formula & case & theory & remark & result \\
\hline
zinc-blende SiC (3C, F-43m) containing 7.6×10²⁰ Zn atoms/cm³ in place of 1.56% of the Si atoms & periodic array of neutral dopants, at the undoped r2SCAN lattice, no spin-orbit coupling & r2SCAN & not checked against measurements; the valence band edge is ill-defined & calculated lowest min.-spin in-gap IB mean energy, E − E$_{VBM}$ 0.14 eV; calculated bottom of the lowest minority-spin impurity band in the gap, above the valence band edge -0.05 eV; calculated maximum energy of the lowest minority-spin defect band in the gap above the valence band edge 0.58 eV; occupancy of the lowest minority-spin impurity band in the band gap 92 %; Zn weight of the lowest minority-spin impurity band in the band gap 18 %; contribution from atoms neighbouring the Zn impurity to the lowest-lying minority-spin defect band in the gap 40 % \\
InAlP2 (P-4m2) with C on 6.25% of the Al sites (6.8×10²⁰ cm⁻³) & ordered alloy, periodic array of neutral dopants, at the undoped r2SCAN lattice, site symmetry m, no spin-orbit coupling & TASK on r2SCAN geometries & not checked against measurements; another form is close in energy, and other methods may prefer it & calculated lowest min.-spin in-gap IB mean energy, E − E$_{VBM}$ 1.57 eV; calculated bottom of the lowest minority-spin impurity band in the gap, above the valence band edge 1.46 eV; calculated maximum energy of the lowest minority-spin defect band in the gap above the valence band edge 1.64 eV; occupancy of the lowest minority-spin impurity band in the band gap 0.0 %; C weight of the lowest minority-spin impurity band in the band gap 35 %; contribution from atoms neighbouring the C impurity to the lowest-lying minority-spin defect band in the gap 20 % \\